Simulation summary

LAK on r2SCAN geometries run on low-density a-InGaZnO4 (ρ = 5.24 g/cm³), In atom (neighbours O at 2.06, 2.07, 2.21 and 2.45 Å; H at 1.90 Å; nearest metal Zn at 2.80 Å; 1.9 Å from the defect) at an O vacancy holding one H (charge 0; as H on metal; the missing O was bonded to 1 In and 2 Zn; nearest metals Zn at 1.9 Å, In at 2.4 Å, Zn at 2.9 Å, Ga at 3.1 Å and Ga at 3.4 Å) (remark: a learned potential made the glass; the structure isn't a minimum in HSE06; this form is never the stable one in HSE06) finished: spin-up minus spin-down s-electron count in the atomic PAW sphere = 0.012 electrons, l = 1 projected spin population in the atom's PAW augmentation sphere = 0.014 electrons, d spin density integrated over the atom's PAW sphere = 0.002 electrons